{"compound": "MoBr4 adsorbate on the Si termination of Mo3Si(110) with an existing N(CH3)2 adlayer (3.7 N(CH3)2 nm⁻²)", "system": "1.35 nm² cell", "method": "optB88-vdW//rev-vdW-DF2", "remark": "the same calculation in rev-vdW-DF2 missed its lab check on clean surfaces; the layer rearranges into a higher form than its reference, and a lower one may exist; it may split as it lands; the search may have missed a lower arrangement of the layer", "E_ads − E_ads(clean surface), positive if weaker [eV]": 1.38}
{"compound": "SiH3SiH2 adsorbed on a Ni/Si-terminated NiSi(111) slab already carrying 1.9 dmap per nm²", "system": "1.54 nm² cell, dmap: 1-dimethylamino-2-propoxide", "method": "optB88-vdW//rev-vdW-DF2", "remark": "the same calculation in rev-vdW-DF2 missed its lab check on clean surfaces; the layer has a lower arrangement that the search missed; the clean surface's cell may differ in width", "E_ads − E_ads(clean surface), positive if weaker [eV]": 0.11}
{"compound": "MoCl5 adsorbed on the Mo(321) surface precovered with 16.2 × 10^14 B atoms/cm²", "system": "1.11 nm² cell", "method": "r²SCAN+rVV10//rev-vdW-DF2", "remark": "the same calculation in rev-vdW-DF2 missed its lab check on clean surfaces; it may split as it lands; an adsorbed state may be short-lived; the search may have missed a lower arrangement of the layer; the clean surface was searched harder than the layer", "E_ads − E_ads(clean surface), positive if weaker [eV]": 3.35}
{"compound": "Rh(hfac)(CO)2 adsorbed on Rh(211) precovered with 10.1 H per nm²", "system": "1.78 nm² cell, hfac: hexafluoroacetylacetonate", "method": "r²SCAN+rVV10//rev-vdW-DF2", "remark": "the same calculation in rev-vdW-DF2 missed its lab check on clean surfaces; the slab's lower magnetic state isn't used; it binds differently on the clean surface", "E_ads − E_ads(clean surface), positive if weaker [eV]": 0.80}
{"compound": "SiHI2 adsorbed on Si-terminated NbSi2(10-12) precovered with 7.8 CH3O per nm²", "system": "1.53 nm² cell", "method": "r²SCAN+rVV10//rev-vdW-DF2", "remark": "the same calculation in rev-vdW-DF2 missed its lab check on clean surfaces; the surface itself rearranges; includes a transfer of charge that depends on the cell, and is probably overstated; an adsorbed state may be short-lived; it binds differently on the clean surface", "E_ads − E_ads(clean surface), positive if weaker [eV]": 1.53}
{"compound": "SiCl4 adsorbed on Si-terminated C54-TiSi2(111) precovered with 3.3 (Cp) per nm²", "system": "1.82 nm² cell", "method": "rev-vdW-DF2", "remark": "this method missed its lab check on clean surfaces; the clean surface's cell may differ in width", "E_ads − E_ads(clean surface), positive if weaker [eV]": -0.03}
{"compound": "NH2NH adsorbed on Ru(10-15) precovered with 1.2 dmbd per nm²", "system": "1.69 nm² cell, dmbd: 2,3-dimethylbutadiene", "method": "RPBE//rev-vdW-DF2", "remark": "the same calculation in rev-vdW-DF2 missed its lab check on clean surfaces; the clean surface was searched harder than the layer; the clean surface's cell may differ in width", "E_ads − E_ads(clean surface), positive if weaker [eV]": 0.23}
{"compound": "CHOH adsorbed on (211)-oriented iridium after prior adsorption of 1.6 C₅H₅ groups per nm²", "system": "1.82 nm² cell", "method": "RPBE//rev-vdW-DF2", "remark": "the same calculation in rev-vdW-DF2 missed its lab check on clean surfaces; the clean surface's cell may differ in width", "E_ads − E_ads(clean surface), positive if weaker [eV]": 0.03}
{"compound": "SiH4 adsorbed on Si-terminated CoSi2(111) precovered with 2.7 cyclopentadienyl (Cp) per nm²", "system": "1.49 nm² cell", "method": "optB88-vdW//rev-vdW-DF2", "remark": "the same calculation in rev-vdW-DF2 missed its lab check on clean surfaces; the search may have missed a lower arrangement of the layer; the clean surface's cell may differ in width", "E_ads − E_ads(clean surface), positive if weaker [eV]": -0.06}
{"compound": "WO2Cl2 adsorbed on Si-terminated tetragonal WSi2(112) precovered with 8.0 Cl per nm²", "system": "1.24 nm² cell", "method": "rev-vdW-DF2", "remark": "this method missed its lab check on clean surfaces; the surface itself rearranges; the layer rearranges into a higher form than its reference, and a lower one may exist; an adsorbed state may be short-lived; it may split as it lands; the layer has a lower arrangement that the search missed; may include a further rebuilding of the surface", "E_ads − E_ads(clean surface), positive if weaker [eV]": 2.26}
{"compound": "SiHCl2 adsorbed on Co/Si-terminated CoSi(100) precovered with 1.3 iPr-amd per nm²", "system": "1.56 nm² cell, iPr-amd: N,N'-diisopropylacetamidinate", "method": "rev-vdW-DF2", "remark": "this method missed its lab check on clean surfaces; the clean surface's cell may differ in width", "E_ads − E_ads(clean surface), positive if weaker [eV]": -0.25}
{"compound": "Sc(Me-amd)3 adsorbed on Al/Sc-terminated Al3Sc(111) precovered with 6.9 H per nm²", "system": "2.03 nm² cell, Me-amd: N,N'-dimethylacetamidinate", "method": "r²SCAN+rVV10//rev-vdW-DF2", "remark": "the same calculation in rev-vdW-DF2 missed its lab check on clean surfaces; the search may have missed a lower arrangement of the layer; it binds differently on the clean surface", "E_ads − E_ads(clean surface), positive if weaker [eV]": 0.73}
{"compound": "Al(C2H5)3 adsorbed on the mixed aluminum/cobalt-terminated (110) face of CoAl already covered with 4.4 C2H5 species per square nanometer", "system": "0.91 nm² cell", "method": "RPBE//rev-vdW-DF2", "remark": "the same calculation in rev-vdW-DF2 missed its lab check on clean surfaces; an adsorbed state may be short-lived; it may split as it lands; it binds differently on the clean surface", "E_ads − E_ads(clean surface), positive if weaker [eV]": 0.73}
{"compound": "HI adsorbed on Al/Ni-terminated NiAl(110) precovered with 7.5 I per nm²", "system": "0.94 nm² cell", "method": "rev-vdW-DF2", "remark": "this method missed its lab check on clean surfaces; an adsorbed state may be short-lived; it binds differently on the clean surface", "E_ads − E_ads(clean surface), positive if weaker [eV]": 0.05}
{"compound": "Cu(dmap)2 adsorbed on Al-terminated θ-CuAl2(001) precovered with 15.9 Al per nm²", "system": "1.83 nm² cell, dmap: 1-dimethylamino-2-propoxide", "method": "r²SCAN+rVV10//rev-vdW-DF2", "remark": "the same calculation in rev-vdW-DF2 missed its lab check on clean surfaces; an adsorbed state may be short-lived; a bond is so stretched that an adsorbate may be little more than its pieces; the clean surface was searched harder than the layer; it binds differently on the clean surface", "E_ads − E_ads(clean surface), positive if weaker [eV]": 0.62}
{"compound": "SiH3CH3 adsorbed on Si-terminated PtSi(011) (axes b < a < c) precovered with 7.6 F per nm²", "system": "1.58 nm² cell", "method": "rev-vdW-DF2", "remark": "this method missed its lab check on clean surfaces; the surface itself rearranges; the layer rearranges into a lower form than its reference; it may split as it lands; the layer has a lower arrangement that the search missed; may include a further rebuilding of the surface; it binds differently on the clean surface", "E_ads − E_ads(clean surface), positive if weaker [eV]": -0.19}